Computed values

* hexagonal Mg4IrPtAl2(11-20) surface (space group P-6m2, #187), d_slab = 8.6 Å: SG4 workfunction 4.1 eV
* tetragonal CaIrSn(100) surface (space group P4/nmm, #129), d_slab = 8.8 Å: PBEsol workfunction 3.4 eV
* trigonal Y3Sb2Se(11-20) surface (space group P-3m1, #164), d_slab = 8.5 Å: r²SCAN workfunction 3.5 eV
* tetragonal AgBiSTe(100) surface (space group P4/nmm, #129), d_slab = 11.7 Å: r²SCAN+SOC workfunction 5.0 eV
* tetragonal CaNi2Cu4(101) surface (space group I4/mmm, #139), d_slab = 11.3 Å: r²SCAN workfunction 4.5 eV
* triclinic SnHgS2(010) surface (space group P-1, #2), d_slab = 10.4 Å: LDA workfunction 5.4 eV
* hexagonal Sc6ZnTe2(10-10) surface (space group P-62m, #189), d_slab = 13.3 Å: LDA workfunction 3.6 eV
* Bi2Te3-type In2Te3 (space group R-3m), sheet, 1 layer: rev-vdW-DF2 workfunction 5.6 eV
* tetragonal ScTi2PtN(100) surface (space group I4/mcm, #140), d_slab = 8.5 Å: optB88-vdW workfunction 3.1 eV
* orthorhombic PuPt(001) surface (space group Cmcm, #63), d_slab = 12.7 Å: PBEsol workfunction 3.4 eV
* VNi2Al (space group Fm-3m), (110) surface, 10.1 Å film: PBEsol workfunction 4.6 eV
* rhombohedral PtNiO2(11-20) surface (space group R-3m, #166), d_slab = 5.7 Å: r²SCAN (remark: not the ground state) workfunction 5.1 eV
* tetragonal ScZrTe(101) surface (space group P4/nmm, #129), d_slab = 10.9 Å: LDA workfunction 3.4 eV
* B11 TiAg (space group P4/nmm), (101) surface, 10.8 Å film: HSE06 workfunction 4.1 eV
* CoGaGe (space group P4/nmm), (100) surface, 3.9 Å film: HSE06 (remark: doubtful) workfunction 4.6 eV
* Ta3Zn2N (space group P4132), (001) surface, 5.2 Å film: PBEsol workfunction 4.0 eV